formula & symmetry & case & functional & remark & result \\
\hline
Hf$_{3}$Sr$_{2}$S$_{8}$ & C2/m, monoclinic & under 2 GPa pressure & hybrid DFT (HSE06) & - & calculated lowest direct bandgap 2.667 eV \\
Cu$_{2}$Mg$_{3}$ & P$\bar{3}$m1, trigonal & - & DFT (r2SCAN) & - & ρλ along the c-axis 8.158 10⁻¹⁶ Ω m² \\
SnAlPt & F$\bar{4}$3m, cubic & - & DFT (LDA) & - & Debye characteristic temperature from elastic data 245.4 K \\
SnGe & Pmna & - & r2SCAN+D3(BJ) & - & volume 28.3 Å³/atom \\
Pd$_{3}$Cs$_{2}$Se$_{4}$ & Fmmm, orthorhombic & - & hybrid DFT (HSE06) & - & volume 30.3 Å³/atom \\
PdGeSi & I4mm, tetragonal & - & hybrid DFT (HSE06) & - & volume 15.6 Å³/atom \\
Mg$_{6}$Ca$_{2}$BaSb$_{6}$ & P$\bar{3}$1m, trigonal & - & MS0 & doubtful: it includes the strain energy of another functional's geometry & enthalpy of formation -0.76 eV per atom \\
Bi2P2Te4I3Br & Cm & - & r2SCAN+D3(BJ) & - & average distance d$_{avg}$ from I to the 3 nearest atoms 3.219 Å; average distance d$_{avg}$ from Br to the 3 nearest atoms 3.076 Å \\
CdAu$_{2}$SiS$_{3}$Te & Cm, monoclinic & - & DFT (PBEsol) & doubtful: it relaxed to a cell whose proportions differ from the given one's by over 8% & Voigt–Reuss–Hill shear modulus 14.13 GPa; VRH-averaged elastic modulus E 38.46 GPa; VRH Poisson's ratio 0.361; longitudinal sound velocity v$_{l}$ (polycrystalline) 3.063 km s⁻¹; transverse wave speed c$_{T}$ in a polycrystalline solid 1.429 km s⁻¹ \\
Ni3AgN & Pm-3m & +1.5% biaxial strain in the (001) plane & hybrid DFT (HSE06) & - & net spin moment 0.26 μB per atom \\
PbZn3S3Te & P3m1 & - & BEEF-vdW & - & harmonic mean of the directional hole effective masses 0.362 m0 \\
Rh$_{6}$VW & P$\bar{6}$m2, hexagonal & - & MACE-MPA-0 (machine-learned potential) & - & Voigt–Reuss–Hill shear modulus 134.8 GPa; VRH-averaged elastic modulus E 350.6 GPa; stiffness matrix element C11 518.4 GPa; stiffness matrix element C12 193.3 GPa; stiffness matrix element C13 186.7 GPa; stiffness matrix element C33 469.9 GPa \\